{"formula": "Ni3Al", "sg": "Pmmn", "case": "(100) surface, 6.1 Å film", "xc": "HSE12s", "density of states within about 0.2 eV of the Fermi level [states/eV per atom]": 0.489}
{"formula": "TaWSSe3", "sg": "P-6m2, #187", "case": "Nb-for-Ta substitution, site fraction 1/6", "xc": "rVV10", "density of states within about 0.4 eV of the Fermi level [states/eV per atom]": 0.434}
{"formula": "MgHgZn2Se3S", "sg": "Cm", "xc": "HSE", "calculated band gap [eV]": 1.85}
{"formula": "ZrNb2C3", "sg": "Immm", "case": "neutral Zr vacancy, 30-atom cell", "xc": "HSE", "density of states within about 0.4 eV of the Fermi level [states/eV per atom]": 0.221}